Task: estimate the DFT (r2SCAN) result for triclinic Ti₂ON₂ (P1, No. 1).
Answer: computed least direct gap 1.26 eV

Q: What does hybrid DFT (HSE06) give for triclinic C₆H₆LaNO₈S (P-1, No. 2)?
A: The computed least direct gap is 4.11 eV and the computed band gap with spin-orbit coupling is 4.11 eV.

Q: What does hybrid DFT (HSE06) give for Tl2Pt3SnS6 (P-3m1)?
A: The computed least direct gap is 1.88 eV, the computed band gap with spin-orbit coupling is 1.73 eV and the computed least direct gap with spin-orbit coupling is 1.82 eV.

Task: estimate the hybrid DFT (HSE06) result for Cs2CaEuSb2 (P-4m2).
Answer: computed least direct gap 2.01 eV and computed band gap with spin-orbit coupling 1.72 eV

Q: What does hybrid DFT (HSE06) give for orthorhombic SnP₄O₁₂ (Pbcn, No. 60)?
A: The computed least direct gap is 5.69 eV, the computed band gap with spin-orbit coupling is 5.69 eV and the computed least direct gap with spin-orbit coupling is 5.69 eV.

Q: What does r²SCAN+rVV10 give for triclinic C₁₆H₁₈N₂O (P-1, No. 2)?
A: The computed least direct gap is 2.96 eV.

Q: What does hybrid DFT (HSE06) give for BaAg2SiTe3S (Cm)?
A: The computed least direct gap is 1.27 eV, the computed band gap with spin-orbit coupling is 1.27 eV and the computed least direct gap with spin-orbit coupling is 1.27 eV.

Task: estimate the hybrid DFT (HSE06) result for monoclinic LaRhTiO₆ (C2, No. 5).
Answer: computed least direct gap 1.75 eV

Q: What does hybrid DFT (HSE06) give for trigonal CaPtNpO₆ (P-31c, No. 163)?
A: The computed least direct gap is 3.07 eV.

Q: What does hybrid DFT (HSE06) give for monoclinic Ag₂SbPS₄ (Cm, No. 8)?
A: The computed least direct gap is 2.01 eV, the computed band gap with spin-orbit coupling is 1.90 eV and the computed least direct gap with spin-orbit coupling is 1.97 eV.

Q: What does hybrid DFT (HSE06) give for CsBiCr2O8 (P-3)?
A: The computed least direct gap is 3.48 eV, the computed band gap with spin-orbit coupling is 3.02 eV and the computed least direct gap with spin-orbit coupling is 3.28 eV.

Task: estimate the hybrid DFT (HSE06) result for rhombohedral Eu₂TeI₂ (R-3m, No. 166).
Answer: computed least direct gap 2.24 eV

Task: estimate the hybrid DFT (HSE06) result for tetragonal BaCu₂F₈ (I422, No. 97).
Answer: computed least direct gap 4.13 eV and computed band gap with spin-orbit coupling 4.06 eV

Q: What does hybrid DFT (HSE06) give for rhombohedral CeAl(BO₃)₂ (R-3, No. 148)?
A: The computed least direct gap is 4.57 eV.

Task: estimate the hybrid DFT (HSE06) result for RuOsTe4 (P2/m).
Answer: computed least direct gap 1.56 eV, computed band gap with spin-orbit coupling 0.99 eV and computed least direct gap with spin-orbit coupling 1.59 eV

Task: estimate the hybrid DFT (HSE06) result for CrTi2F9 (C2).
Answer: computed least direct gap 2.71 eV

Q: What does hybrid DFT (HSE06) give for monoclinic PtInF₇ (P2₁/c, No. 14)?
A: The computed least direct gap is 3.81 eV, the computed band gap with spin-orbit coupling is 3.66 eV and the computed least direct gap with spin-orbit coupling is 3.66 eV.

Q: What does hybrid DFT (HSE06) give for monoclinic Bi₃ScS₆ (P2₁/m, No. 11)?
A: The computed least direct gap is 1.77 eV, the computed band gap with spin-orbit coupling is 1.07 eV and the computed least direct gap with spin-orbit coupling is 1.29 eV.

Task: estimate the hybrid DFT (HSE06) result for monoclinic RbNa₂In₃Br₆ (C2/m, No. 12).
Answer: computed least direct gap 3.17 eV and computed band gap with spin-orbit coupling 3.14 eV

Q: What does r²SCAN+rVV10 give for triclinic C₁₂H₁₈Br₆ (P-1, No. 2)?
A: The computed least direct gap is 4.63 eV.

Task: estimate the hybrid DFT (HSE06) result for tetragonal Hf₂Pd₂InSb (I-42d, No. 122).
Answer: computed least direct gap 0.55 eV, computed band gap with spin-orbit coupling 0.55 eV and computed least direct gap with spin-orbit coupling 0.55 eV

Task: estimate the hybrid DFT (HSE06) result for trigonal MgSiTeO₆ (P-31c, No. 163).
Answer: computed least direct gap 5.36 eV, computed band gap with spin-orbit coupling 5.22 eV and computed least direct gap with spin-orbit coupling 5.36 eV

Task: estimate the hybrid DFT (HSE06) result for Hg4AsI5 (Cmce).
Answer: computed least direct gap 1.83 eV, computed band gap with spin-orbit coupling 1.63 eV and computed least direct gap with spin-orbit coupling 1.63 eV

Q: What does hybrid DFT (HSE06) give for monoclinic RbSrAsS₄ (P2₁/m, No. 11)?
A: The computed least direct gap is 3.11 eV and the computed band gap with spin-orbit coupling is 3.11 eV.

Q: What does hybrid DFT (HSE06) give for orthorhombic RbVO(SO₄)₂ (P2₁2₁2₁, No. 19)?
A: The computed least direct gap is 3.22 eV and the computed band gap with spin-orbit coupling is 3.22 eV.

Task: estimate the hybrid DFT (HSE06) result for tetragonal RaLaFeO₄ (I4mm, No. 107).
Answer: computed least direct gap 3.59 eV and computed band gap with spin-orbit coupling 3.55 eV

Task: estimate the hybrid DFT (HSE06) result for triclinic Rb₂SnTe₃ (P-1, No. 2).
Answer: computed least direct gap 2.00 eV, computed band gap with spin-orbit coupling 1.61 eV and computed least direct gap with spin-orbit coupling 1.91 eV

Q: What does hybrid DFT (HSE06) give for monoclinic Co₄InO₈ (C2/m, No. 12)?
A: The computed least direct gap is 2.23 eV.

Task: estimate the hybrid DFT (HSE06) result for monoclinic tin(II) phenylphosphonate (Cc, No. 9).
Answer: computed least direct gap 4.60 eV, computed band gap with spin-orbit coupling 4.57 eV and computed least direct gap with spin-orbit coupling 4.59 eV

Q: What does hybrid DFT (HSE06) give for monoclinic Ga₃AsTe₃ (Cm, No. 8)?
A: The computed least direct gap is 0.40 eV, the computed band gap with spin-orbit coupling is 0.31 eV and the computed least direct gap with spin-orbit coupling is 0.31 eV.

Q: What does hybrid DFT (HSE06) give for orthorhombic Ra₂ZnP₂ (Ibam, No. 72)?
A: The computed least direct gap is 1.45 eV, the computed band gap with spin-orbit coupling is 1.29 eV and the computed least direct gap with spin-orbit coupling is 1.36 eV.

Q: What does hybrid DFT (HSE06) give for monoclinic Ac₅Bi₂O₁₀Cl (C2/m, No. 12)?
A: The computed least direct gap is 4.09 eV, the computed band gap with spin-orbit coupling is 3.76 eV and the computed least direct gap with spin-orbit coupling is 3.95 eV.